Simulation summary

PBE0-D3(BJ)//ωB97X-D3(BJ) gives the gas-phase dissociative ionization e⁻ + ZrCl2(OtBu) → ZrCl2 + OtBu⁺ (rearranged) + 2 e⁻ (remark: not checked against measurements) a 0 K thermochemical limit for the reaction of 11.15 eV.

r²SCAN gives an O atom (neighbours Ga at 1.86 Å (which has 3 O), Zn at 1.93 Å (4 O), In at 2.06 Å (5 O); 3.09 Å from the defect) at an O vacancy (charge +1; the missing O was bonded to 2 Ga and 1 Zn; nearest metals Zn at 1.8 Å, Ga at 1.9 Å, Ga at 2.3 Å, Ga at 2.9 Å and Ga at 3.6 Å) in amorphous In-Ga-Zn oxide (In:Ga:Zn = 1:2:1) (remark: a learned potential made the glass; this form is never the stable one in HSE06) an integrated s spin density within the atom's PAW sphere of 0.006 electrons and a np↑ − np↓ within the atomic PAW sphere of 0.051 electrons.

r²SCAN predicts that an O vacancy with added H near the interface of SiO2 on the polar faces of GaN (0.7 Å into the amorphous SiO2 from interface 1, the Ga face, (0001), of GaN against SiO2) (remark: one site in one model; includes a wider rearrangement of the stack; not checked against measurements) has a binding energy with respect to atomic H (positive = exothermic binding), q = -1 → -1 of 3.40 eV and an Eb vs. free H atom (EF = Ec of GaN, > 0 if bound) of 3.11 eV.

PBE0-D3(BJ)/SMD//B3LYP-D4 predicts that the Ge–H oxidation reaction of GeH(GeH3)(OH)-H (a model cluster for germanium) with the HO2⁻ ion in aqueous solution (extra explicit H2O: 3, etchant: 1 mol/L, reaction type: multistep oxidation) (remark: this method missed its lab check; no saddle was found, so a constrained structure stands in for it) has a Gibbs free energy of the first transition state (Ge-O bond formation) relative to the separated reactants at 25 °C of 24.8 kJ/mol.

B3LYP-D4/C-PCM with 12 explicit outer waters predicts that [IrCl2(H2O)4]⁺ dissolved in water (singlet octahedral complex) has an average bond distance r(Ir–Cl) of 2.389 angstrom, a mean iridium–oxygen distance for inner-sphere water ligands of 2.074 angstrom, a count of donated hydrogen bonds to outer-sphere water of 8 and a nHB accepted from outer-shell waters of 5.

PBEsol + transition-state theory with r²SCAN vibrations gives nickel monosilicide (NiSi) (space group No. 62) (at stoichiometry) (remark: the same calculation in r2SCAN missed its lab check on diffusion in compounds; a lower path may exist) an Arrhenius activation energy of the a-axis net-transport diffusion coefficient (not the tracer one) of Ni at 300 °C of 3.36 eV, a log₁₀(Da / cm² s⁻¹) for net Ni transport at 100 °C (non-tracer) of -45.8, a log₁₀(Da / cm² s⁻¹) for net Ni transport at 300 °C (non-tracer) of -29.9 and a log₁₀(Da / cm² s⁻¹) for net Ni transport at 400 °C (non-tracer) of -25.5.

r²SCAN+rVV10 predicts that the reaction RuCpEt(CO)2 → Ru(C5H5)Et(CO)* + CO (RuCpEt(CO)2 = dicarbonyl(cyclopentadienyl)(ethyl)ruthenium) at a full inhibitor layer of (dimethylamino)trimethylsilane (bound by SiMe3(NMe2) + H* → SiC3H9* + C2H7N; 0.7 per nm²) on amorphous SiO2 with a methylated surface, used as a model of SiOCH, having 2.8 Si-CH3 and 1.4 OH per square nanometer (cell footprint 1.45 nm²) (remark: not checked against measurements; an unconfirmed saddle; one patch of a glass that a learned potential made; the slab may have a lower form) has an ETS relative to the separated reactants of 1.78 eV, an ETS − EIS, with the adsorbed state as initial state (IS) of 2.41 eV and a transition-state destabilization by the inhibitor (positive if raised), inhibited minus uninhibited surface at their respective best sites of 0.42 eV.

r²SCAN+rVV10//rev-vdW-DF2 predicts that the surface reaction MoO2(C2H4)Cl_ads → MoO2Cl_ads + C2H4_ads over Mo(110) (remark: this method puts whole depositions too far uphill) has a ΔEr (each adsorbed species calculated separately) of -0.22 eV.